Simulation summary

monoclinic Ga2 Hf1 Ni4 Sb2 Zr3 in C2 / PBEsol / volume 17.6 Å³ per atom
monoclinic Cu6 In1 Pd6 Sn2 in C2/m / r²SCAN / volume 14.8 Å³ per atom